{"formula": "tetrataenite (NiFe)", "case": "uniaxial [100] strain of +3%, laterally clamped", "xc": "HSE", "calculated E_g [eV]": 0.00}
{"formula": "Ti2ZnSn", "sg": "I4/mmm", "xc": "MACE-MPA-0 (machine-learned potential)", "polycrystalline shear modulus in the Voigt-Reuss-Hill approximation [GPa]": 58.95, "E_Hill [GPa]": 150.8, "elastic stiffness constant C11 [GPa]": 159.6, "elastic stiffness constant C12 [GPa]": 80.49, "elastic stiffness constant C13 [GPa]": 94.22, "elastic stiffness constant C33 [GPa]": 171.4}
{"formula": "CoPdGe4", "sg": "R-3m", "case": "-1% equibiaxial strain in (0001)", "xc": "MGGAC", "density of states within about 0.2 eV of the Fermi energy [states/eV per atom]": 0.302}
{"formula": "4H-germanium", "case": "under uniaxial strain of -0.8% in the [11-20] direction", "xc": "r2SCAN+D3(BJ)", "strain energy per atom [meV/atom]": 0.673, "uniaxial stress (tension positive) [GPa]": -1.182}
{"formula": "Al7P2As3Sb2", "sg": "R3m", "xc": "GGA-PBEsol", "elastic stiffness constant C13 [GPa]": 36.67, "elastic stiffness constant C33 [GPa]": 136.0, "elastic stiffness constant C44 [GPa]": 31.98, "VRH Poisson's ratio": 0.271, "Vickers hardness predicted by an empirical model [GPa]": 5.582, "longitudinal sound speed in the polycrystalline material [km/s]": 5.734}
{"formula": "Cs2PbBrI3", "sg": "Immm", "xc": "optB88-vdW", "V/N [Å³ per atom]": 51.7}
{"formula": "Ru6Zn2Si3Ge", "sg": "I4mm", "xc": "GGA-PBEsol", "density of states within about 0.4 eV of the Fermi energy [states/eV per atom]": 0.592, "polycrystalline shear modulus in the Voigt-Reuss-Hill approximation [GPa]": 97.48, "E_Hill [GPa]": 257.1, "Γ-point frequency of the computational cell's topmost phonon branch [cm⁻¹]": 365.2, "VRH Poisson's ratio": 0.319, "longitudinal sound speed in the polycrystalline material [km/s]": 6.162}
{"formula": "LiZrNO", "sg": "Pmmn", "case": "in the LiTiNO lattice", "xc": "GGA-PBEsol", "lowest zone-center optical phonon frequency (negative if imaginary) [cm⁻¹]": 163.0}
{"formula": "Ag2GaBS4", "sg": "I-4", "xc": "LDA", "remark": "without LO-TO splitting", "maximum zone-center phonon frequency (no LO-TO splitting) [cm⁻¹]": 625}
{"formula": "Ta6NiPt3", "sg": "Amm2", "xc": "OFR2", "remark": "doubtful: it includes the strain energy of another functional's geometry", "formation energy from the elements [eV atom⁻¹]": -0.41}
{"formula": "In2AlBAs4", "sg": "Amm2", "xc": "HSE", "remark": "doubtful: it includes the strain energy of another functional's geometry", "formation energy from the elements [eV atom⁻¹]": -0.15}
{"formula": "MgCd3Se4", "sg": "P-43m", "case": "in the MgCd3S4 lattice", "xc": "HSE", "calculated E_g [eV]": 2.43}